Calculated properties

| Compound | Case | Functional | Remark | Trap energy ET − EV for the 0/-2 transition, with EV of 4H-SiC [eV] | 0/-2 transition level below the CBM of 4H-SiC [eV] | Fermi level above the amorphous SiO2 VBM at which charge states 0 and -2 have equal formation energy [eV] | E_CBM(a-SiO2) − ε(0/-2) [eV] |
|---|---|---|---|---|---|---|---|
| Si on C's site near the interface of nitrided SiO2 on the polar faces of 4H-SiC | 3.1 Å into the 4H-SiC from interface 2, the C face, (000-1), of 4H-SiC against nitrided SiO2, at a site bonded to 4 Si | HSE06 | one site in one model; this method missed its lab check | 2.73 | 0.41 | 5.03 | 2.44 |